Computed values

Formula, Case, Method, Remark, Isotropic ¹²⁵Te hyperfine coupling a [MHz], Axial ¹²⁵Te hyperfine coupling b (A∥ = a + 2b) [MHz]
diamond cubic elemental silicon, "Te–vacancy defect pair (Te(Si)–V(Si)), charge -1, spin 1/2, about Cs symmetry, nucleus: Te with 3 Si at 2.62 to 2.64 Å, part of the defect, 3.32 Å from the atom with the most spin", r2SCAN on HSE06 geometries, the isotropic part lacks core polarization; in a test radical the isotropic part was over 25% off the all-electron value, -0.39, 7.15